Compound, Symmetry, Case, Method, Remark, Result
VLiTe2, "P63/mmc, hexagonal", -, PET-OMat-S (machine-learned potential), -, V/N 22 A^3/atom
CdHg3Zn2Te6, P3m1, -, PET-MAD-S 1.6 (machine-learned potential), -, elastic tensor component C44 13.36 GPa; isotropic Poisson ratio (VRH) 0.337; aggregate compressional wave velocity VP 3.016 km s⁻¹; isotropic aggregate VS 1.496 km s⁻¹; ΘD (elastic) 155.7 K
LiNa3Cs2F6, "C2, monoclinic", -, DFT (r2SCAN), -, V/N 16 A^3/atom
ordered Sr0.5Ca0.5Sb2, "P-1, triclinic", "+1% biaxial strain in the (001) plane, other dimensions held", PET-OMat-S (machine-learned potential), -, minimum optical phonon frequency ω_min at the Γ point (imaginary modes negative) 34.31 cm-1
Ra4Ba2As3I3, "P-1, triclinic", -, DFT (PBEsol), -, "VRH shear modulus G 13.31 GPa; Hill-averaged Young's modulus 33.99 GPa; Γ-point frequency of the computational cell's topmost phonon branch 130.5 cm-1; energy of mixing ΔE_mix (reference states: Ra2AsI and Ba2AsI, both in space group R-3m) 2.701 meV/atom; isotropic Poisson ratio (VRH) 0.277; aggregate compressional wave velocity VP 2.729 km s⁻¹"
ordered FrAuSe0.75S0.25, "Imm2, orthorhombic", at 3 GPa, DD-RSH-CAM+SOC, -, theoretical lowest direct band-gap energy E_dir 3.325 eV
Al5PtCo4, "P4/mmm, tetragonal", +2.25% shear strain between [110] and [001], DFT (r2SCAN), -, mean NN distance 2.448 Å; shortest Pt–neighbor distance in the first coordination shell 2.638 Å; largest Pt–ligand distance in the first coordination shell 2.805 Å
SnGeSi4, "I-4m2, tetragonal", +1.2% shear strain between [110] and [001], WC, -, theoretical energy band gap 0.2 eV
IrMoZrTi, "F-43m, cubic", -, PET-OMat-S (machine-learned potential), -, VRH shear modulus G 74.61 GPa; Hill-averaged Young's modulus 198.0 GPa; elastic tensor component C11 318.6 GPa; elastic tensor component C12 126.5 GPa; elastic tensor component C44 62.94 GPa; isotropic Poisson ratio (VRH) 0.327
Cu3O, P-31m, -, DFT (r2SCAN), -, basal-plane resistivity due to electron-phonon scattering at 300 K 41.20 micro-ohm cm; ρph(300 K) along c 22.07 micro-ohm cm; electron-phonon coupling constant λ 0.140; electron mean free path at 300 K 10.42 nm
HfVSe2Te2, P-3m1, -, r2SCAN+rVV10, -, DOS near EF (about ±0.2 eV) 0.565 states/eV per atom; spin polarization P close to the Fermi level 70.32 %; largest on-site spin moment 1.656 Bohr magnetons
ordered AgIn0.5Ga0.5Se2, "I-4, tetragonal", -, PBE0, without LO-TO splitting, highest optical phonon frequency at Γ 239 cm-1